Calculated properties

Calculations on Zn2SiO4 (space group I-42d) with HSE yield a calculated band gap of 4.74 eV. When Zn2SiO4 (willemite, R-3) is measured, the band gap is 5.4 eV.

Calculations on the (310) monoclinic Ba3InN surface (space group C2/m) with r²SCAN yield a work function of 2.64 eV.

Calculations on GdPtZn2 (space group Cmcm) with r²SCAN yield an energy of formation of -0.75 eV/atom.

Calculations on Mg2NbN3 (space group C2/m) with r²SCAN yield an energy of formation of -1.22 eV/atom.

With HSE, we obtain for monoclinic Ca3N2 (space group C2/m) a calculated band gap of 2.42 eV. Measurements on Ca3N2 (α, anti-bixbyite, Ia-3) find a band gap of 1.55 eV.

With HSE06+D3, we obtain for orthorhombic SbAsSe3 (space group Pnma) a calculated least direct gap of 0.91 eV, a calculated band gap with spin-orbit coupling of 0.82 eV, a density of 5.97 g/cm³ and an energy above competing phases of 10 meV/atom.

With r2SCAN+rVV10, we obtain for Ti5CuSb3 (space group P63/mcm) an energy of formation of -0.57 eV/atom.

Calculations on the (11-21) hexagonal PrNiIn surface (space group P-62m) with RPBE (remark: on the PrNi side of (11−21), next to Ni and Pr) yield an energy of H2S's fragments side by side in RPBE of -1.76 eV.

Calculations on SrRh2Ga3 (space group Cmcm) with r²SCAN yield an energy of formation of -0.74 eV/atom.

Calculations on trigonal U2O2Se (space group P-3m1) with r²SCAN yield a shear modulus of 65 GPa and a Young's modulus of 161 GPa.

Calculations on monoclinic SrAl2O4 (space group C2) with r²SCAN yield a net moment of 0.00 μB/atom.

With r²SCAN, we obtain for hexagonal TaCoIr (space group P63/mmc) a volume of 13.9 Å³/atom.